Calculations on C4 Ge7 Si1 (P3m1) with DFT-PBEsol yield a density of states within about 0.4 eV of the Fermi level of 0.236 states/eV per atom.

Calculations on B1 Te4 Zr4(010) (C2/m) (5.6 Å thick layer) with HSEsol yield a work function of 4.11 eV.

With MACE-MPA-0 (machine-learned potential), we obtain for Sc5Ga2N7 (C2/m) (remark: without LO-TO splitting) a highest zone-center phonon frequency of 592 cm-1.

With DFT-r2SCAN, we obtain for Pd5 Rh1(100) (Cmmm) (7.7 Å thick layer) a mean distance to the nearest neighbour of 2.689 Å, a distance between the film's outermost nuclei of 5.841 Å and a shortest distance between two atoms of 2.644 Å.